DFT results

## hexagonal Zn6Zr2Ca (space group P6/mmm)
LDA results
D(E) averaged from about 0.4 eV below to about 0.4 eV above EF: 0.668 states/eV per atom

## monoclinic Ga5HfMg2 (space group C2/m), Si dopant on a Ga site (Si_Ga) (next to 8 Ga and 4 Hf), 1 in 20
r2SCAN results
unit-cell edge length a: 5.643 Å
b-axis lattice constant: 5.639 Å
c: 9.110 Å
mean dopant–neighbour distance over the 12 closest atoms: 2.890 Å
atomic volume change ΔΩ/Ω0: -0.456 %

## trigonal BiIn5Ag2Ni2 (space group P3m1)
LDA results
remark: doubtful: it includes the strain energy of another functional's geometry
ΔEf: 0.02 eV per atom

## tetragonal Al2AgLiS4 (space group I-4)
r2SCAN results
theoretical electronic band gap: 3.28 eV

## monoclinic MgBaB2O5 (space group C2), Rb dopant on a Ba site (Rb_Ba), 1 in 6
PBEsol results
net μ_spin per cell: 0.978 μ_B
max. atomic spin moment ms: 0.061 μ_B

## cubic Co6NiTi (space group Fm-3m)
OFR2 results
remark: doubtful
theoretical electronic band gap: 0.00 eV

## orthorhombic Al6Ru (space group Cmcm), Co dopant on a Ru site (Co_Ru), 1 in 4
HSE06 results
D(E) averaged from about 0.4 eV below to about 0.4 eV above EF: 0.238 states/eV per atom

## triclinic Y6As2SbBi3 (space group P-1), La dopant on an Y site (La_Y) (next to 3 As and 3 Bi), 1 in 18
r2SCAN results
energy of substitution: -0.13 eV

## rhombohedral AgAuPt2Sc4 (space group R-3m)
HSE06 results
remark: doubtful: it includes the strain energy of another functional's geometry
ΔEf: -0.99 eV per atom

## trigonal Al3CuNiPt (space group P3m1), neutral Al vacancy (V_Al) (next to 6 Al, 3 Cu, 2 Ni and 3 Pt), 36-atom cell, from the pure elements
LDA results
remark: doubtful: it includes the strain energy of another functional's geometry
energy of formation: 1.13 eV

## rhombohedral ZnMn2C (space group R3m), (11-20) face, 5.6 Å film
PBEsol results
surface energy per unit area: 2.29 J/m²

## Y3AgIn5 (space group P31m), neutral H interstitial, 27-atom cell
r2SCAN results
maximum host-atom displacement: 0.189 Å

## TiAl3-type InPd3 (space group I4/mmm), Ir dopant on an In site (Ir_In), 1 in 8
r2SCAN+SOC results
D(E) averaged from about 0.4 eV below to about 0.4 eV above EF: 0.646 states/eV per atom

## RhRu5, (100) slab, about 12 Å thick ({10-11} on the underlying hexagonal axes), with Co for the outermost Ru
r2SCAN results
remark: doubtful
WF: 4.86 eV

## monoclinic AgSeF5 (space group Cc), neutral antisite Se on the Ag sublattice (Se_Ag), 28-atom cell
SCAN0 results
theoretical HOMO-LUMO energy gap ΔEHL: 3.796 eV
net μ_spin per cell: 3 μ_B
max. atomic spin moment ms: 1.797 μ_B

## monoclinic WSrO4 (space group P2/c), (010) face, 11.6 Å film
HISS results
remark: doubtful: it includes the strain energy of another functional's geometry
surface energy per unit area: 0.47 J/m²

## Bi2Si3O9 (space group P63/m), Au substituting for Si, 1 in 6
r2SCAN+rVV10 results
net μ_spin per cell: 1 μ_B
max. atomic spin moment ms: 0.278 μ_B

## rhombohedral GaZn3Nb2 (space group R-3m), neutral antisite Ga on the Nb sublattice (Ga_Nb), 24-atom cell, from the pure elements
rev-vdW-DF2 results
remark: doubtful: it includes the strain energy of another functional's geometry
energy of formation: 1.76 eV

## hexagonal TlK (space group P63/mmc), (11-20) face, 10.7 Å film
r2SCAN results
surface energy per unit area: 0.28 J/m²

## orthorhombic Cu2LiKBr4 (space group I222)
PET-MAD-S 1.6 (machine-learned potential) results
remark: without LO-TO splitting
highest phonon wavenumber at q = 0 (without LO–TO splitting): 308 1/cm

## Au4InSn2 (space group Pbam), (010) surface, 5.2 Å film
PBEsol results
remark: doubtful
D(E) averaged from about 0.2 eV below to about 0.2 eV above EF: 0.344 states/eV per atom

## monoclinic Sn2Au3Sr (space group C2/m), (001) face, 13.2 Å film
LDA results
D(E) averaged from about 0.2 eV below to about 0.2 eV above EF: 0.319 states/eV per atom

## monoclinic Sc6GeTe5 (space group C2/m)
MACE-MPA-0 (machine-learned potential) results
bulk modulus B: 58 GPa

## orthorhombic AgPtNi5Ir (space group I212121)
PET-OMat-S (machine-learned potential) results
bulk modulus B: 191 GPa

## hexagonal BaSi2 (space group P6/mmm), Rb dopant on a Ba site (Rb_Ba), 1 in 12
HSE06 results
D(E) averaged from about 0.4 eV below to about 0.4 eV above EF: 0.435 states/eV per atom

## trigonal Ga3Co2 (space group P-3m1), Hg dopant on a Ga site (Hg_Ga) (11-fold site), 11.1% Hg
HSE12s results
D(E) averaged from about 0.4 eV below to about 0.4 eV above EF: 0.233 states/eV per atom
spin polarization around the Fermi energy: -8.32 %
net μ_spin per cell: 10.41 μ_B
max. atomic spin moment ms: 1.978 μ_B

## orthorhombic Ga5AgCa6 (space group Cmmm), neutral native Ca interstitial (Ca_i), 36-atom cell
r2SCAN+rVV10 results
D(E) averaged from about 0.4 eV below to about 0.4 eV above EF: 0.462 states/eV per atom

## monoclinic Sc4GeAs2Se (space group P2/m), Ti dopant on a Sc site (Ti_Sc) (next to 3 As, 1 Ge and 2 Se), 25% Ti
HSE06 results
D(E) averaged from about 0.4 eV below to about 0.4 eV above EF: 0.260 states/eV per atom

## TiTa2Mo3 (space group P4/mmm), (110) surface, 9.0 Å film
PBEsol results
D(E) averaged from about 0.2 eV below to about 0.2 eV above EF: 1.016 states/eV per atom

## orthorhombic InScY2N4 (space group Cmmm), neutral In vacancy (V_In), 32-atom cell
RS-DDH results
remark: doubtful: a hybrid seldom loses a moment, so this one has probably kept a false state from its start
theoretical max. energy gap near EF: 1.405 eV
theoretical HOMO-LUMO energy gap ΔEHL: 0.000 eV
net μ_spin per cell: 0.000 μ_B
max. atomic spin moment ms: 0.000 μ_B

## Sc2SSe2 (space group Immm), As substituting for Se, 4.17% As
PBEsol results
theoretical HOMO-LUMO energy gap ΔEHL: 0.000 eV

## C40 NbSi2, (11-20) face, 8.7 Å film
r2SCAN results
WF: 4.15 eV
measured: NbSi2 (P6222): work function 4.34 eV